DFT results

Compound & Space group & Case & Theory & Result \\
\hline
InSbS3 & P21/m & - & r²SCAN+rVV10 & bulk modulus 19 GPa \\
Ge2B2O7 & C2/m & - & HSE06 hybrid DFT & calculated band gap 4.80 eV \\
orthorhombic MgGeN2 & Pna21 & temperature: 300, mass of: Ge, mass: 118.7 & Boltzmann equation in the hybrid HSE06, with Ge's mass set to 118.7 & mean lattice thermal conductivity at 300 K by the Boltzmann equation in HSE06, with one element's mass changed 59.08 W/(m K); lattice thermal conductivity in its best direction at 300 K by the Boltzmann equation in HSE06, with one element's mass changed 62.62 W/(m K); lattice thermal conductivity in its worst direction at 300 K by the Boltzmann equation in HSE06, with one element's mass changed 57.07 W/(m K); ratio of the best direction's lattice thermal conductivity to the worst's at 300 K by the Boltzmann equation in HSE06, with one element's mass changed 1.10; mean lattice thermal conductivity with one isotope of each element at 300 K by the Boltzmann equation in HSE06, with one element's mass changed 66.67 W/(m K); mean width of the phonons, as a share of their frequency, at 300 K by the Boltzmann equation in HSE06, with one element's mass changed 0.41 % \\
In5ZnN6 & P31m, no. 157 & - & r²SCAN+rVV10 & net magnetic moment 0.00 μB per atom \\